Relaxed structures from a DFT study of an Al vacancy near the interface of Si3N4 on the polar faces of Al0.25Ga0.75N

They can include metastable forms and reference structures, such as a clean host or a free molecule. Learned potentials proposed many of the starting structures, and made any amorphous part.

A periodic cell (Al19Ga55H21N146Si50, charge -2, net moment 1 μB), relaxed in r2SCAN:
291
Lattice="11.4786 0 0 -0.4415 11.4701 0 -0.3003 -0.2072 23.7841" pbc="T T T"
H 7.268 10.325 0.014
N 10.198 1.198 0.459
N 0.043 6.636 0.527
N 9.17 4.413 0.669
N 6.981 1.982 0.754
N 3.83 2.717 0.833
N 0.747 3.525 0.832
N 6.087 5.028 0.761
N 2.124 8.905 0.831
N 10.563 9.688 0.811
N 4.301 11.083 0.776
N 1.636 0.418 0.928
N 3.106 5.808 0.898
N 8.299 7.38 0.894
N 5.241 8.046 0.904
N 7.467 10.427 0.997
Ga 8.73 2.501 1.251
Ga 10.136 7.864 1.334
Al 9.249 10.969 1.32
Ga 6.538 0.286 1.432
Al 0.403 1.679 1.354
Ga 5.691 3.19 1.409
Ga 10.945 4.879 1.41
Ga 7.834 5.584 1.443
Ga 1.797 7.05 1.378
Al 0.838 10.191 1.42
Ga 3.352 0.898 1.45
Ga 2.582 4.112 1.454
Al 4.758 6.272 1.451
Ga 6.986 8.634 1.547
Ga 3.898 9.332 1.501
N 8.786 2.506 3.223
N 9.223 10.939 3.228
N 0.352 1.756 3.257
N 10.954 4.856 3.307
N 7.814 5.564 3.343
N 1.748 7.115 3.342
N 10.092 7.849 3.268
N 0.858 10.081 3.323
N 6.522 0.213 3.368
N 3.483 0.963 3.389
N 5.661 3.326 3.357
N 2.573 4.07 3.391
N 4.817 6.334 3.364
N 6.942 8.62 3.446
N 3.895 9.329 3.417
Ga 1.672 0.451 3.938
Ga 10.09 1.249 3.944
Ga 0.776 3.545 3.949
Al 3.033 5.841 3.938
Ga 10.541 9.64 3.946
Ga 7.003 2.022 3.955
Ga 3.894 2.769 4
Ga 9.192 4.289 3.993
Al 6.092 5.067 3.985
Ga -0.036 6.615 4.046
Ga 8.336 7.341 3.981
Al 5.213 8.083 4.018
Al 2.131 8.851 4.007
Ga 7.452 10.438 3.976
Ga 4.34 11.15 4.043
N 0.954 3.364 5.849
N 9.063 4.226 5.838
N 1.69 0.449 5.903
N 10.08 1.226 5.893
N 6.955 1.928 5.909
N 3.897 2.76 5.939
N 6.074 5.062 5.864
N 2.998 5.861 5.854
N 0.034 6.775 5.887
N 8.329 7.365 5.909
N 5.193 8.14 5.895
N 2.202 8.886 5.901
N 10.515 9.685 5.888
N 7.41 10.454 5.924
N 4.363 11.138 5.991
Al 6.537 0.209 6.54
Ga 8.754 2.524 6.508
Ga 5.683 3.27 6.53
Ga 7.906 5.537 6.487
Ga 4.769 6.33 6.524
Al 1.704 7.117 6.49
Ga 10.134 7.846 6.518
Ga 6.986 8.633 6.506
Al 3.902 9.377 6.532
Ga 0.825 10.124 6.546
Ga 9.199 10.923 6.545
Ga 3.445 0.974 6.567
Ga 0.351 1.706 6.588
Ga 2.582 4.092 6.555
N 6.534 0.211 8.447
N 7.827 5.556 8.433
N 1.747 7.107 8.388
N 3.931 9.335 8.426
N 3.423 1.003 8.537
N 0.42 1.678 8.546
N 8.753 2.487 8.46
N 5.638 3.284 8.497
N 2.63 4.007 8.503
N 4.827 6.321 8.488
N 10.104 7.915 8.473
N 6.947 8.624 8.455
N 0.85 10.187 8.531
N 9.21 10.917 8.503
N 11.021 4.772 8.799
Ga 9.222 4.31 8.994
Al 6.116 5.038 9.043
Ga -0.033 6.585 8.984
Ga 8.328 7.349 9.008
Al 5.227 8.091 9.033
Ga 10.084 1.242 9.116
Ga 6.989 1.999 9.088
Al 3.909 2.76 9.106
Ga 0.853 3.503 9.146
Ga 3.015 5.821 9.098
Ga 2.156 8.853 9.115
Ga 7.431 10.403 9.082
Ga 4.311 11.136 9.069
Al 1.719 0.446 9.178
Ga 10.557 9.681 9.178
N 6.114 5.009 10.945
N 8.342 7.385 10.928
N 5.212 8.091 10.926
N 3.912 2.764 11.013
N 9.132 4.303 10.968
N -0.007 6.705 10.956
N 4.265 11.052 11.016
N 1.701 0.452 11.117
N 10.07 1.3 11.065
N 7.034 1.972 11.071
N 2.96 5.842 11.052
N 2.19 8.814 11.092
N 7.433 10.41 11.05
N 0.848 3.458 11.196
N 10.558 9.766 11.215
Ga 10.96 4.874 11.342
Ga 6.47 0.164 11.586
Al 8.779 2.581 11.578
Ga 5.678 3.237 11.621
Ga 7.854 5.62 11.576
Ga 4.775 6.273 11.554
Ga 10.104 7.905 11.598
Ga 6.989 8.595 11.561
Al 3.932 9.271 11.608
Ga 3.49 0.975 11.706
Al 0.353 1.7 11.684
Al 1.664 7.078 11.677
Ga 9.136 11.03 11.744
Ga 2.598 4.054 11.792
Ga 0.942 10.115 11.86
H 3.816 1.154 13.306
H 0.198 1.435 13.257
N 6.09 -0.014 13.421
N 8.94 2.935 13.389
N 10.792 5.207 13.39
N 8.071 5.773 13.502
N 5.008 6.114 13.46
N 9.991 7.824 13.502
N 6.979 8.289 13.458
N 1.401 7.147 13.559
N 4.058 8.693 13.567
N 5.582 3.149 13.728
N 2.966 4.276 13.667
H -0.002 4.535 13.749
N 9.011 -0.002 13.813
N 1.579 9.832 13.825
H 6.556 3.388 13.947
Si 9.168 4.569 13.892
Si 8.396 7.412 14
Si 5.49 7.621 14.042
H 4.262 9.63 13.955
Si -0.218 6.823 14.089
Si 4.566 4.657 14.211
H 0.443 2.647 14.279
Si 2.381 8.341 14.317
Si 5.572 1.333 14.417
H 9.312 10.97 14.353
Si 6.949 11.184 14.486
Si 8.825 1.72 14.566
N 0.555 3.381 14.993
N 7.239 1.383 15.139
Si 2.173 3.896 15.113
Si 0.894 10.603 15.111
N 1.523 0.804 15.383
N 10.668 10.649 15.537
N 9.214 4.332 15.572
N 3.367 2.734 15.713
N 8.462 7.857 15.716
N 4.647 0.453 15.771
N 10.085 1.839 15.774
N 5.686 7.654 15.759
N 6.584 10.177 15.795
N 4.714 4.833 15.949
N -0.384 6.786 15.859
Si 10.616 3.464 16.003
N 2.803 8.045 16.015
Si -0.107 0.813 16.132
Si 3.02 1.173 16.146
H 9.058 5.133 16.167
N 1.95 5.247 16.248
Si 7.034 8.587 16.293
Si 9.808 7.582 16.738
Si 4.538 3.342 16.835
Si 4.369 7.928 16.75
N 1.282 10.025 16.758
Si 5.263 10.862 16.775
H 6.411 2.051 16.91
Si 0.497 5.751 16.994
Si 3.444 5.39 17.051
Si -0.369 10.202 17.154
N 4.243 9.573 17.394
N 11.068 4.206 17.456
Si 2.506 9.162 17.452
N 5.695 2.361 17.576
H 6.81 6.048 17.684
N 2.592 1.348 17.795
N 10.299 8.916 17.791
N -0.149 0.318 17.864
N 9.398 6.435 17.938
N 6.852 0.121 18.033
N 4.054 6.698 17.953
N 7.081 8.766 18.009
N 3.494 4.001 18.055
H 2.023 0.617 18.194
N 0.605 6.744 18.436
H 8.754 2.132 18.473
Si 7.927 5.992 18.64
Si 7.368 10.358 18.735
Si 2.668 2.731 18.792
Si 10.058 3.885 18.892
Si 5.915 1.278 19.006
N 9.636 2.204 18.977
N 8.349 4.427 19.186
Si 10.567 6.509 19.219
N 2.105 8.845 19.191
Si 10.358 0.685 19.279
N 8.975 10.669 19.36
Si 10.108 9.294 19.492
Si 6.499 8.125 19.573
Si 4.271 6.275 19.674
N 4.975 -0.059 19.808
N 1.291 3.025 19.817
Si 1.601 7.264 19.792
N 10.924 4.973 19.921
N 3.805 2.305 19.982
N 5.421 4.902 20.011
N 2.562 5.857 20.126
N 7.498 6.86 20.096
N 4.891 7.922 20.127
N 6.396 2.479 20.225
N 9.9 7.768 20.166
N 6.634 9.755 20.172
Si 7.108 4.047 20.291
N 2.137 0.318 20.366
N -0.031 9.888 20.45
Si 1.715 10.062 20.435
Si 1.116 4.65 20.467
Si 4.891 3.372 20.611
Si 3.77 0.743 20.652
Si 4.778 9.741 20.659
Si 1.122 1.596 20.909
N 10.983 0.934 20.995
H -0.391 10.704 20.962
Si 8.696 7.37 21.319
N 0.703 7.365 21.408
H 0.162 8.229 21.368
N 3.136 9.88 21.528
Si 7.258 10.097 21.771
N 8.361 0.286 22.008
N 7.345 4.324 22.027
N 0.767 4.827 22.175
N 9.546 6.028 22.204
N 8.207 8.75 22.159
N 4.069 0.944 22.328
N 4.505 3.648 22.263
N 5.526 10.151 22.258
H 7.563 0.823 22.372
Si 9.803 1.256 22.385
N 1.665 2.3 22.39
N 10.105 3.036 22.368
H 5.47 6.136 22.383
Si -0.163 6.243 22.508
Si 8.955 4.405 22.689
Si 5.761 4.75 22.801
Si 4.047 10.832 22.818
Si 3.421 2.414 22.902
Si 0.365 3.351 22.899
H 1.9 8.684 23.595
H 10.219 9.464 23.571
H 7.938 7.338 23.67
H 4.969 7.896 23.668

A periodic cell (Al19Ga55H21N146Si50, charge -1), relaxed in r2SCAN:
291
Lattice="11.4786 0 0 -0.4415 11.4701 0 -0.3003 -0.2072 23.7841" pbc="T T T"
H 7.254 10.327 0.013
N 10.192 1.198 0.459
N 0.035 6.634 0.531
N 9.166 4.412 0.67
N 6.975 1.982 0.761
N 3.823 2.717 0.833
N 0.74 3.523 0.832
N 6.078 5.029 0.759
N 2.117 8.902 0.834
N 10.557 9.686 0.81
N 4.295 11.081 0.776
N 1.629 0.42 0.939
N 3.09 5.804 0.942
N 8.292 7.381 0.893
N 5.232 8.044 0.903
N 7.459 10.427 0.996
Ga 8.728 2.497 1.237
Ga 10.127 7.863 1.327
Al 9.242 10.968 1.313
Ga 6.53 0.284 1.429
Ga 3.351 0.897 1.448
Al 0.393 1.681 1.355
Ga 5.682 3.191 1.405
Ga 10.941 4.875 1.406
Ga 7.827 5.584 1.432
Ga 1.776 7.056 1.381
Al 0.83 10.189 1.419
Ga 2.564 4.091 1.464
Al 4.76 6.272 1.455
Ga 6.978 8.636 1.542
Ga 3.892 9.332 1.5
N 8.781 2.502 3.218
N 9.218 10.935 3.224
N 0.348 1.753 3.259
N 10.949 4.847 3.31
N 7.808 5.564 3.337
N 10.088 7.846 3.269
N 0.853 10.078 3.323
N 6.517 0.21 3.367
N 3.479 0.961 3.388
N 5.655 3.324 3.355
N 2.564 4.066 3.398
N 4.812 6.332 3.366
N 1.733 7.11 3.353
N 6.936 8.618 3.444
N 3.887 9.324 3.418
Ga 1.669 0.451 3.938
Ga 10.089 1.243 3.938
Ga 6.996 2.018 3.944
Al 3.029 5.833 3.94
Ga 10.537 9.642 3.937
Ga 3.889 2.764 4.002
Ga 0.773 3.531 3.999
Ga 9.183 4.285 3.95
Al 6.086 5.063 3.978
Ga -0.052 6.602 4.023
Ga 8.328 7.344 3.973
Al 5.207 8.082 4.016
Al 2.125 8.852 4.007
Ga 7.447 10.437 3.971
Ga 4.335 11.148 4.04
N 9.017 4.223 5.804
N 1.694 0.436 5.902
N 10.088 1.221 5.889
N 6.966 1.935 5.903
N 3.906 2.755 5.939
N 0.903 3.396 5.88
N 6.08 5.059 5.86
N 2.994 5.849 5.856
N 0.021 6.802 5.88
N 8.326 7.37 5.906
N 5.188 8.134 5.894
N 2.189 8.873 5.903
N 10.519 9.682 5.884
N 7.412 10.454 5.921
N 4.365 11.133 5.988
Al 6.539 0.208 6.535
Ga 8.764 2.504 6.506
Ga 5.681 3.266 6.531
Ga 2.545 4.063 6.543
Ga 7.888 5.561 6.491
Ga 4.764 6.325 6.525
Al 1.72 7.106 6.503
Ga 10.11 7.874 6.53
Ga 6.976 8.64 6.505
Al 3.899 9.374 6.531
Ga 9.199 10.926 6.544
Ga 3.446 0.971 6.564
Ga 0.373 1.729 6.572
Ga 0.826 10.126 6.55
N 6.541 0.214 8.441
N 7.836 5.557 8.43
N 1.749 7.104 8.393
N 3.933 9.334 8.423
N 3.429 1.002 8.533
N 0.427 1.682 8.544
N 8.765 2.494 8.453
N 5.645 3.285 8.495
N 2.634 4.005 8.499
N 4.833 6.319 8.485
N 10.108 7.917 8.477
N 6.95 8.625 8.452
N 0.853 10.186 8.531
N 9.213 10.917 8.499
N 11.035 4.785 8.682
Ga 9.227 4.312 8.984
Al 6.12 5.036 9.045
Ga -0.026 6.601 9
Ga 8.327 7.356 9.012
Al 5.229 8.091 9.033
Ga 10.096 1.239 9.111
Ga 6.994 2 9.087
Al 3.914 2.757 9.103
Ga 0.864 3.502 9.137
Ga 3.025 5.813 9.097
Ga 2.163 8.857 9.117
Ga 7.433 10.406 9.083
Ga 4.315 11.137 9.068
Al 1.725 0.448 9.174
Ga 10.562 9.69 9.185
N 9.181 4.311 10.948
N 6.133 5.006 10.943
N 8.349 7.386 10.926
N 5.218 8.089 10.923
N 3.918 2.764 11.009
N 2.971 5.841 11.049
N -0.005 6.677 10.958
N 7.438 10.411 11.049
N 4.272 11.051 11.012
N 1.704 0.452 11.11
N 10.078 1.297 11.06
N 7.046 1.977 11.066
N 2.192 8.811 11.09
N 0.843 3.474 11.175
N 10.564 9.762 11.214
Ga 10.977 4.873 11.453
Ga 6.475 0.167 11.587
Al 8.793 2.581 11.571
Ga 5.684 3.234 11.625
Ga 7.869 5.621 11.571
Ga 4.789 6.272 11.555
Ga 10.107 7.906 11.6
Ga 6.991 8.597 11.563
Al 3.937 9.271 11.609
Ga 3.492 0.973 11.71
Al 0.361 1.7 11.67
Al 1.677 7.075 11.678
Ga 9.139 11.028 11.749
Ga 2.611 4.055 11.789
Ga 0.95 10.117 11.866
H 0.217 1.468 13.246
H 3.786 1.145 13.301
N 6.096 -0.005 13.42
N 8.947 2.942 13.382
N 10.798 5.204 13.424
N 8.079 5.772 13.494
N 5.014 6.112 13.458
N 9.996 7.822 13.5
N 6.983 8.286 13.455
N 1.403 7.149 13.556
N 4.062 8.694 13.564
N 5.583 3.147 13.727
N 2.965 4.277 13.664
N 9.02 -0.002 13.807
H -0.005 4.536 13.82
N 1.581 9.832 13.822
H 6.557 3.391 13.947
Si 9.162 4.567 13.912
Si 8.4 7.415 14.002
Si 5.493 7.62 14.043
H 4.266 9.629 13.955
Si -0.211 6.835 14.104
Si 4.566 4.657 14.212
H 0.447 2.648 14.287
Si 2.386 8.344 14.318
Si 5.587 1.337 14.427
H 9.32 10.972 14.353
Si 6.956 11.185 14.485
Si 8.834 1.722 14.561
N 0.556 3.385 14.998
N 7.251 1.386 15.139
Si 2.176 3.897 15.117
Si 0.896 10.603 15.111
N 1.525 0.805 15.38
N 10.67 10.648 15.534
N 9.21 4.326 15.586
N 3.37 2.736 15.711
N 8.465 7.856 15.714
N 4.654 0.457 15.77
N 10.091 1.838 15.769
N 5.689 7.655 15.758
N 6.589 10.178 15.792
N 4.714 4.835 15.948
N -0.381 6.789 15.864
Si 10.618 3.46 16.015
N 2.807 8.046 16.012
Si -0.104 0.81 16.133
Si 3.023 1.175 16.144
H 9.051 5.123 16.187
N 1.952 5.25 16.248
Si 7.037 8.588 16.294
Si 9.808 7.582 16.744
Si 4.54 3.343 16.837
Si 4.371 7.928 16.75
N 1.284 10.024 16.756
Si 5.266 10.863 16.776
H 6.418 2.058 16.917
Si 0.5 5.75 17
Si 3.445 5.392 17.052
Si -0.368 10.2 17.152
N 4.245 9.575 17.391
N 11.071 4.207 17.462
Si 2.508 9.164 17.453
N 5.697 2.363 17.579
H 6.811 6.046 17.687
N 2.593 1.349 17.793
N 10.3 8.915 17.792
N -0.149 0.316 17.862
N 9.399 6.433 17.939
N 6.853 0.121 18.033
N 4.055 6.7 17.954
N 7.083 8.766 18.009
N 3.494 4.003 18.055
H 2.028 0.616 18.194
N 0.606 6.744 18.441
H 8.752 2.134 18.477
Si 7.927 5.992 18.643
Si 7.369 10.358 18.735
Si 2.668 2.732 18.791
Si 10.058 3.884 18.9
Si 5.916 1.278 19.008
N 9.637 2.204 18.976
N 8.35 4.427 19.192
Si 10.567 6.509 19.222
N 2.105 8.847 19.191
Si 10.357 0.684 19.276
N 8.975 10.669 19.36
Si 10.108 9.294 19.494
Si 6.498 8.125 19.572
Si 4.272 6.277 19.675
N 4.975 -0.06 19.81
N 1.292 3.026 19.819
Si 1.603 7.266 19.794
N 10.926 4.974 19.928
N 3.803 2.305 19.982
N 5.421 4.903 20.015
N 2.562 5.858 20.13
N 7.497 6.861 20.098
N 4.891 7.923 20.127
N 6.394 2.479 20.23
N 9.9 7.768 20.168
N 6.634 9.754 20.173
Si 7.106 4.047 20.292
N 2.137 0.318 20.365
Si 1.715 10.063 20.435
Si 1.119 4.651 20.468
N -0.031 9.887 20.451
Si 4.888 3.372 20.611
Si 3.77 0.743 20.651
Si 4.778 9.739 20.658
Si 1.121 1.596 20.907
N 10.982 0.935 20.994
H -0.391 10.703 20.965
Si 8.694 7.372 21.319
N 0.703 7.367 21.413
H 0.163 8.231 21.373
N 3.134 9.878 21.53
Si 7.257 10.096 21.771
N 8.359 0.286 22.005
N 7.342 4.324 22.03
N 0.771 4.829 22.18
N 9.544 6.028 22.207
N 8.207 8.749 22.164
H 7.557 0.828 22.349
N 4.067 0.943 22.33
N 4.498 3.65 22.265
N 5.526 10.15 22.26
Si 9.8 1.256 22.376
N 1.66 2.296 22.393
N 10.102 3.037 22.369
H 5.464 6.14 22.386
Si -0.166 6.242 22.503
Si 8.952 4.406 22.687
Si 5.757 4.752 22.796
Si 4.044 10.83 22.814
Si 3.416 2.413 22.899
Si 0.361 3.35 22.896
H 1.891 8.678 23.597
H 10.211 9.461 23.57
H 7.932 7.345 23.669
H 4.961 7.896 23.667

A periodic cell (Al19Ga55H21N146Si50, charge +1), relaxed in r2SCAN:
291
Lattice="11.4786 0 0 -0.4415 11.4701 0 -0.3003 -0.2072 23.7841" pbc="T T T"
H 7.207 10.338 0.007
N 10.186 1.208 0.46
N 0.05 6.672 0.493
N 9.168 4.413 0.655
N 6.984 1.993 0.806
N 3.823 2.726 0.838
N 0.743 3.531 0.819
N 6.09 5.035 0.768
N 2.123 8.923 0.821
N 10.562 9.7 0.788
N 4.3 11.093 0.778
N 8.293 7.373 0.902
N 5.231 8.05 0.899
N 1.626 0.435 0.964
N 3.097 5.805 0.972
N 7.448 10.43 0.985
Ga 8.748 2.498 1.198
Al 0.382 1.69 1.33
Ga 10.958 4.936 1.289
Ga 10.132 7.881 1.292
Al 9.234 10.966 1.276
Ga 6.525 0.284 1.422
Ga 3.357 0.903 1.431
Ga 5.677 3.203 1.388
Ga 2.562 4.098 1.437
Ga 7.836 5.577 1.423
Al 4.765 6.278 1.438
Ga 1.791 7.076 1.351
Al 0.831 10.199 1.407
Ga 6.978 8.639 1.518
Ga 3.895 9.345 1.487
N 8.797 2.517 3.243
N 10.976 4.947 3.17
N 10.088 7.867 3.242
N 9.209 10.92 3.197
N 0.325 1.774 3.267
N 1.757 7.145 3.331
N 0.851 10.096 3.322
N 6.523 0.221 3.374
N 3.479 0.972 3.387
N 5.646 3.333 3.362
N 2.532 4.063 3.437
N 7.847 5.538 3.385
N 4.832 6.333 3.369
N 6.941 8.611 3.432
N 3.898 9.341 3.413
Ga 0.714 3.599 3.803
Ga 9.284 4.314 3.782
Ga 1.668 0.466 3.904
Ga 10.072 1.19 3.923
Ga 6.999 2.028 3.904
Al 3.029 5.855 3.88
Ga 8.348 7.363 3.942
Ga 10.538 9.644 3.926
Ga 7.445 10.431 3.949
Ga 3.884 2.764 3.977
Al 6.091 5.062 3.957
Ga -0.023 6.669 3.997
Al 5.21 8.094 3.994
Al 2.134 8.875 3.995
Ga 4.336 11.159 4.031
N 11.23 3.421 5.617
N 10.02 3.707 5.602
N 3 5.865 5.828
N 1.663 0.515 5.885
N 10.04 1.042 5.883
N 7.017 1.976 5.89
N 3.901 2.764 5.93
N 6.1 5.045 5.854
N 0.025 6.707 5.851
N 8.34 7.38 5.887
N 5.184 8.147 5.881
N 2.191 8.895 5.894
N 10.525 9.634 5.872
N 7.386 10.443 5.907
N 4.358 11.165 5.985
Al 6.537 0.213 6.536
Ga 4.752 6.386 6.53
Al 1.673 7.122 6.484
Ga 10.179 7.818 6.527
Ga 6.953 8.676 6.513
Al 3.887 9.396 6.532
Ga 0.815 10.136 6.54
Ga 3.427 0.968 6.584
Ga 0.252 1.612 6.613
Ga 8.799 2.32 6.569
Ga 5.716 3.246 6.558
Ga 7.644 5.812 6.613
Ga 9.18 10.794 6.572
Ga 2.877 4.178 6.653
N 6.538 0.213 8.434
N 7.829 5.539 8.44
N 1.739 7.1 8.375
N 6.947 8.61 8.448
N 3.931 9.33 8.416
N 3.417 0.997 8.534
N 0.405 1.679 8.531
N 8.76 2.481 8.461
N 5.631 3.274 8.496
N 2.624 4 8.502
N 4.83 6.307 8.474
N 10.114 7.898 8.468
N 0.844 10.187 8.513
N 9.203 10.886 8.514
N 11.016 4.758 8.573
Ga 9.267 4.3 9.021
Ga -0.039 6.543 8.995
Ga 8.35 7.377 9.046
Al 5.221 8.091 9.049
Ga 6.983 1.986 9.121
Al 3.905 2.729 9.144
Ga 0.805 3.518 9.148
Al 6.095 5.015 9.089
Ga 3.001 5.844 9.131
Ga 2.15 8.852 9.118
Ga 7.421 10.399 9.111
Ga 4.31 11.127 9.083
Al 1.714 0.437 9.185
Ga 10.082 1.202 9.152
Ga 10.566 9.665 9.206
N -0.011 6.659 10.95
N 8.341 7.374 10.937
N 5.209 8.079 10.925
N 3.909 2.755 11.022
N 9.16 4.301 10.958
N 6.119 4.994 10.96
N 4.263 11.045 11.015
N 1.683 0.442 11.097
N 10.065 1.286 11.073
N 7.036 1.972 11.074
N 2.963 5.834 11.055
N 2.183 8.804 11.082
N 7.425 10.404 11.061
N 0.836 3.464 11.168
N 10.557 9.749 11.218
Ga 10.964 4.865 11.473
Ga 6.461 0.161 11.611
Al 8.783 2.577 11.597
Ga 7.86 5.609 11.601
Ga 4.778 6.269 11.581
Ga 10.111 7.889 11.613
Ga 6.982 8.588 11.581
Al 3.926 9.262 11.622
Ga 3.466 0.956 11.733
Al 0.354 1.692 11.687
Ga 5.671 3.22 11.663
Al 1.66 7.071 11.686
Ga 2.598 4.044 11.811
Ga 9.131 11.013 11.785
Ga 0.942 10.106 11.882
H 3.676 1.106 13.301
H 0.211 1.447 13.255
N 6.097 0.016 13.438
N 8.944 2.937 13.396
N 10.794 5.196 13.431
N 8.073 5.766 13.509
N 5.014 6.11 13.467
N 9.993 7.814 13.503
N 6.982 8.281 13.461
N 1.399 7.146 13.556
N 4.061 8.692 13.564
N 5.588 3.14 13.742
N 2.968 4.275 13.67
N 9.028 -0.013 13.811
H -0.01 4.528 13.835
N 1.578 9.828 13.816
Si 9.158 4.563 13.932
H 6.562 3.393 13.955
Si 8.398 7.411 14.015
H 4.26 9.626 13.962
Si -0.212 6.829 14.113
Si 5.492 7.62 14.056
Si 4.566 4.657 14.229
H 0.454 2.643 14.299
Si 2.384 8.338 14.324
H 9.328 10.964 14.367
Si 5.627 1.347 14.477
Si 6.964 11.178 14.496
Si 8.85 1.718 14.578
N 0.56 3.387 15.001
Si 2.18 3.896 15.127
Si 0.901 10.605 15.109
N 7.275 1.379 15.165
N 1.536 0.806 15.381
N 10.675 10.651 15.53
N 9.211 4.32 15.601
N 3.38 2.738 15.716
N 8.467 7.855 15.719
N 4.668 0.467 15.781
N 10.105 1.836 15.775
N 5.691 7.653 15.765
N 6.592 10.173 15.797
N -0.38 6.786 15.867
Si 10.625 3.459 16.025
N 4.721 4.837 15.957
N 2.81 8.046 16.013
Si -0.09 0.809 16.138
Si 3.031 1.177 16.149
H 9.051 5.114 16.206
N 1.957 5.251 16.251
Si 7.04 8.585 16.303
Si 9.811 7.582 16.747
N 1.287 10.023 16.749
Si 4.547 3.346 16.85
Si 4.373 7.929 16.756
Si 5.273 10.861 16.786
H 6.438 2.072 16.939
Si 0.504 5.75 17.003
Si 3.448 5.394 17.06
Si -0.363 10.197 17.149
N 4.247 9.576 17.393
N 11.08 4.208 17.469
Si 2.511 9.168 17.453
N 5.707 2.37 17.593
H 6.81 6.046 17.69
N 2.603 1.348 17.798
N 10.303 8.915 17.792
N -0.139 0.313 17.863
N 9.401 6.433 17.941
N 6.859 0.119 18.038
N 4.057 6.702 17.959
N 7.085 8.764 18.015
N 3.499 4.005 18.063
H 2.037 0.615 18.196
N 0.608 6.746 18.439
H 8.758 2.136 18.476
Si 7.929 5.993 18.644
Si 7.375 10.356 18.74
Si 2.67 2.733 18.794
Si 10.063 3.886 18.903
Si 5.927 1.275 19.014
N 9.641 2.204 18.978
N 8.353 4.427 19.193
Si 10.569 6.513 19.221
N 2.111 8.851 19.19
Si 10.361 0.683 19.267
N 8.98 10.668 19.362
Si 10.114 9.296 19.493
Si 6.499 8.123 19.575
Si 4.272 6.279 19.678
N 4.982 -0.057 19.82
N 1.289 3.026 19.816
Si 1.61 7.269 19.783
N 10.928 4.979 19.931
N 3.793 2.313 20.001
N 5.422 4.906 20.027
N 2.564 5.858 20.127
N 7.497 6.859 20.102
N 4.892 7.924 20.134
N 6.394 2.478 20.239
N 9.901 7.772 20.169
N 6.638 9.752 20.178
Si 7.103 4.049 20.284
N 2.143 0.317 20.368
Si 1.718 10.063 20.434
Si 1.127 4.656 20.455
N -0.027 9.887 20.456
Si 4.89 3.373 20.616
Si 3.773 0.747 20.653
Si 4.782 9.737 20.66
Si 1.127 1.596 20.898
N 10.987 0.937 20.992
H -0.388 10.701 20.968
Si 8.693 7.377 21.315
N 0.712 7.376 21.398
H 0.173 8.243 21.358
N 3.138 9.879 21.536
Si 7.263 10.091 21.772
N 8.365 0.285 22
N 7.341 4.327 22.027
N 0.778 4.835 22.174
N 9.546 6.03 22.203
N 8.207 8.744 22.182
H 7.552 0.842 22.287
N 4.069 0.947 22.337
Si 9.803 1.262 22.343
N 4.507 3.653 22.277
N 5.533 10.15 22.27
N 1.665 2.295 22.391
N 10.104 3.041 22.364
H 5.468 6.155 22.401
Si -0.159 6.255 22.465
Si 8.952 4.411 22.659
Si 5.763 4.76 22.787
Si 4.048 10.832 22.807
Si 3.417 2.419 22.891
Si 0.369 3.353 22.873
H 10.229 9.473 23.547
H 1.899 8.71 23.583
H 7.924 7.317 23.672
H 4.955 7.902 23.662
